platinum dialuminide (PtAl2) (space group No. 225), (331)-oriented surface, outer planes as cut: Pt/Al/Al/Pt at depths of 0.0/0.3/1.0/1.4 Å by rev-vdW-DF2 (remark: not checked against measurements) → specific surface energy (at mid-range chemical potentials) 1.8 J/m^2, specific surface energy (Al-poor limit) 1.8 J/m^2, specific surface energy (Al-rich limit) 1.9 J/m^2
gas-phase reaction Mo(NEtMe)5 → Mo(NHMe)(NEtMe)4 + C2H4 by PBE0-D3(BJ) (remark: not checked against measurements) → enthalpy of activation, ΔH‡, at T = 298 K for one step 255.6 kJ/mol, entropy of activation at 298 K and 1 bar (one step) -18 J/(mol K)
Ce-doped tetragonal Hf0.5Zr0.5O2 (P42/nmc) with 3.12% of the cation sites substituted, fully relaxed, single Zr16Hf15CeO64 SQS by HSE06 (remark: the same calculation in r2SCAN+rVV10 missed its lab check; functionals disagree widely) → mean static dielectric constant at fixed strain 62.8, minimum principal value of the static relative permittivity tensor at fixed strain 18.4, intermediate principal static dielectric constant (strain-clamped) 83.6, highest principal component of the static clamped-strain permittivity 86.5
atomic H adsorbed on bare Ir(111), coverage 0.98 per nm² by vdW-DF2 → minimum H-Ir distance between adsorbate H and surface Ir 1.61 angstrom
O vacancy near the interface of HfO2 on SiO2 on Si(110), SiO2 side of interface 1 between the upper Si(110) surface and amorphous SiO2, depth 2.5 Å, site coordinated to 2 Si by TASK (remark: one site in one model; shallow levels aren't counted) → stable charge state throughout the Si band gap 0.00 e
tantalum disilicide (TaSi2) (space group No. 180), Ni dissolved, chemical-potential range limited by precipitation of the pure elements or by vacancies forming spontaneously, without other compounds as competing phases by r2SCAN (remark: this method missed its lab check; this route is in doubt) → activation energy for Ta-vacancy-mediated diffusion at equilibrium under Ta-rich conditions, referenced to the most stable site 11.22 eV, equilibrium E_a for Ta-vacancy-assisted diffusion from the ground-state site, Si-rich 7.77 eV
amorphous Ga-Zn oxide (Ga:Zn = 1:1), H atom (neighbours Zn at 1.69 Å (which has 3 O), Zn at 1.69 Å (3 O); nearest O at 2.68 and 2.79 Å) at an O vacancy holding one H (charge 0; as H on metal; the missing O was bonded to 2 Ga and 2 Zn; nearest metals Zn at 1.9 Å, Zn at 2.0 Å, Ga at 2.4 Å, Ga at 2.4 Å and Zn at 3.1 Å) by HSE06 on r2SCAN geometries (remark: not checked against measurements; a learned potential made the glass; this form is never the stable one in HSE06) → ¹H isotropic hyperfine coupling constant 8 MHz, principal hyperfine parameter A_ii of ¹H (smallest in magnitude) 6.7 MHz, A_mid(¹H) (hyperfine principal value of intermediate magnitude) 7.2 MHz, strongest principal hyperfine coupling to the hydrogen-1 nucleus 10.0 MHz
an isolated pair of neutral Te and Cs atoms, lowest electronic state found, spin-unrestricted by scalar-relativistic ωB97M-V (remark: unlike r2SCAN's) → excess of α over β electrons at an interatomic distance of 0.6 Å 3
Ru(0001), with a quarter layer of O in hcp hollows (2×2), Cl atom (in Cl4Mo; bonded to Mo, and to Ru of the surface; one of 3 alike) of reacted MoCl5 (split into Cl4Mo (on Ru) and Cl (on Ru)), coverage 0.99 per nm² by RPBE ΔSCF on r2SCAN+rVV10 geometries (remark: not checked against measurements; other products may be lower) → chemical shift of the chlorine 2p3/2 binding energy relative to chlorine bonded to hydrogen in HCl vapour, corrected by adding the work function of the adsorbate-free surface -3.80 eV
metal-ferroelectric-metal stack of (001)-oriented P4mm BaTiO3 and Ir(001) electrodes at zero bias, 17 cation planes thick, ending in TiO2, fcc Ir strained to fit the film, abrupt single-domain model, at the interface that the polarization points away from by r2SCAN+rVV10 (remark: not checked against measurements) → out-of-plane separation Δz between the film's outermost cations and the electrode's terminating plane 2.05 angstrom, electrode rumpling (first atomic layer) 0.00 angstrom, σ_Bader (electrode half next to the interface) 0.81 e/nm², ⟨q_Bader⟩ of the film's outermost O atoms -1.14 e, maximum protrusion of film oxygen beyond the film's outermost cations 0.01 angstrom
Mn at the coincidence-type interphase boundary between (111)-oriented Cu and (0001)-oriented, Ta-terminated trigonal Ta2N, 0.72 nm² of interface per solute atom, surface cell ratio 13:9, relative rotation 13.9°, residual Ta2N strain -1.2% / -1.2% by RPBE (remark: not checked against measurements; an idealized interface, with no sites tried inside the Ta2N) → E_seg at the most favorable segregation site, relative to a substitutional site in bulk Cu (negative if bound) -0.10 eV
vacancy-compensated Sr-doped Hf0.5Zr0.5O2 (monoclinic, P21/c) with 6.25% Sr on cation sites and 3.12% vacancies on O sites, fully relaxed, single Hf15Zr15Sr2O62 SQS by r2SCAN+rVV10 → effective number of nearest neighbors of Sr 5.6, average length of bonds to Sr 2.413 angstrom, effective number of nearest neighbors of Hf 6.6, average length of bonds to Hf 2.122 angstrom, effective number of nearest neighbors of Zr 6.5, average length of bonds to Zr 2.135 angstrom
perovskite SrTiO3/LaAlO3 (111) superlattice, 2/2 cation-layer stacking, stress-free by r2SCAN+rVV10 (remark: not checked against measurements) → total energy relative to the perovskite end members (0.5 SrTiO3 + 0.5 LaAlO3) 33.7 meV per formula unit
bare NiAl(110), Cl atom (bonded to Al and Ni of the surface) of reacted PCl3 (split into P (on Al and Ni) and 3 × Cl (on Al and Ni)), coverage 1.08 per nm² by RPBE ΔSCF on r2SCAN+rVV10 geometries (remark: its lab check passed, but had no case like this; other products may be lower) → Cl 2p3/2 XPS peak position on a Fermi-referenced binding-energy scale calibrated with one measured line 198.50 eV
gaseous IF2⁻, singlet, anion of: iodine difluoride by ωB97X-D3(BJ) → r(I-F) (center to ligand) 2.085 angstrom, bond angle ∠(F–I–F) 180 deg
amorphous Si3N4 surface with 4.3 NH2 nm⁻² and 4.3 NH nm⁻², reaction N-H* + butanal → N-(butanal·H)*, 1.16 nm² supercell, gas pressure 10 Pa by transition-state theory on r2SCAN+rVV10 (remark: this method missed its lab check on sticking probabilities; its edge-sharing tetrahedra may be unusually reactive; one patch of a glass that a learned potential made; the slab has a lower form; with estimated vibrations) → base-10 logarithm of the Arrhenius A factor for reaction from the adsorbed precursor state in s⁻¹ at 250 °C 11.2, log10 of the rate constant from the adsorbed state in s⁻¹ at 250 °C 4.3
the aqueous cleavage of the Si-Si bond of Si(OH)-Si across the dimer of a nine-atom cage cut from Si(100) and capped with H (a cluster model of silicon) by HF2⁻, 3 further explicit waters, etchant at 1 mol/L, associative path by r2SCAN-D4/SMD//B3LYP-D4 (remark: this method missed its lab check) → largest free energy barrier at 25 °C measured from the reactants or any preceding minimum 42.5 kJ/mol, common logarithm of the transition-state theory (TST) rate per bond per second in 1 molar etchant at 25 °C 5.3
gas-phase dissociative electron attachment e⁻ + Hf(EtCp) → Hf + EtCp⁻ by B2GP-PLYP-D3(BJ)//ωB97X-D3(BJ) (remark: not checked against measurements; spin-contaminated; an atom's spin-orbit lowering may be too small) → 0 K thermochemical threshold energy 2.55 eV
non-crystalline In–Ga–Zn oxide with [In]:[Ga]:[Zn] = 1:2:1, 18 Zn atoms, quenched, defect-free, sample ID 4 by r2SCAN with semicore states (remark: such values missed their lab check; a learned potential made the glass) → ⁶⁷Zn C_Q magnitude averaged over all sites 25.1 MHz, magnitude of the ⁶⁷Zn quadrupole coupling constant C_Q averaged over the 17 atoms with 4 O nearest neighbors 25.2 MHz
amorphous TiO2 with 4.1 OH per 100 Å² of surface, reaction [C2H3O2]* + TiCl4 → Cl* + [C2H3O2]TiCl3* at a full inhibitor layer of acetic acid (bound by AcOH + OH* → C2H3O2* + H2O; 4.1 per nm²), less one molecule per cell,, 1.46 nm² supercell, gas pressure 10 Pa by transition-state theory on optB88-vdW//r2SCAN+rVV10 (remark: not checked against measurements; one patch of a glass that a learned potential made; with estimated vibrations) → log10 of the rate constant from the adsorbed state in s⁻¹ at 250 °C 2.5
pair of neutral C and Hf atoms in vacuum, lowest state found, referenced to the free atoms by scalar-relativistic ωB97M-V (remark: not checked against measurements; lacks spin-orbit coupling, which matters here) → interaction potential at an internuclear distance of 0.8 Å 120.4 eV, interaction potential at an internuclear distance of 0.9 Å 69.35 eV, interaction potential at an internuclear distance of 1 Å 39.57 eV, interaction potential at an internuclear distance of 1.1 Å 21.64 eV, interaction potential at an internuclear distance of 1.2 Å 10.93 eV, interaction potential at an internuclear distance of 1.3 Å 4.448 eV
aqueous reaction Si(NH2)F2-NH2 + OH⁻ (Si–N scission, SiN_x cluster model), extra explicit waters: 3, etchant: 1 M, mechanism: associative by DLPNO-CCSD(T)/CBS//B3LYP-D4 plus ωB97M-V/SMD solvation (remark: this method missed its lab check) → free energy of the pre-reaction complex with respect to the isolated reactants at 25 °C 36.4 kJ/mol, relative Gibbs energy of TS1 (Si-O bond forming and H transfer, 25 °C, separated reactants taken as zero) 45.6 kJ/mol, ΔG(INT1, adduct) at 25 °C relative to separated reactants -35.6 kJ/mol, Gibbs energy ΔG of transition state 2 (transfer of hydrogen) relative to the infinitely separated reactants at 25 °C -12.0 kJ/mol, G_rel of intermediate 2 (adduct, 25 °C, reference: reactants at infinite separation) -21.3 kJ/mol, Gibbs energy ΔG at 25 °C of transition state 3 (silicon–nitrogen bond cleavage accompanied by hydrogen transfer) referenced to infinitely separated reactants -14.9 kJ/mol
gas-phase abstraction reaction of AlCl3 with CH3 to give AlCl2 and CH3Cl by PBE0-D3(BJ)//ωB97X-D3(BJ) (remark: the same calculation in ωB97M-V missed its lab check on activation energies; the saddle lies below the separated products) → ΔH‡(298 K) relative to separated reactants on the doublet surface 101.0 kJ/mol
gas-phase dissociative electron attachment e⁻ + Ge(OMe)2 → Ge(OMe) + OCH3⁻ by ωB97M-V//ωB97X-D3(BJ) (remark: not checked against measurements) → 0 K thermochemical threshold energy 2.45 eV